DFT results

zincite (ZnO), substitutional carbon impurity at the oxygen site, charge +1, spin 3/2, about C3v symmetry, nucleus: Zn with 3 O at 1.93 to 1.94 Å and 1 C at 2.14 Å, 2.14 Å from the atom with the most spin, mean of 3 alike | PBEsol on HSE06 geometries (remark: this charge is never the stable one) | C_Q(⁶⁷Zn): 29.7 MHz | integrated spin magnetization in the atom's Voronoi volume: 0.124 electrons